Simulation summary

According to r2SCAN+rVV10, SiHCl3 adsorbed on bare Ge(100), with buckled dimers (p(2×2)) (1.28 nm² cell) has a closest approach of the molecule's Cl to any surface Ge atom of 2.95 angstrom.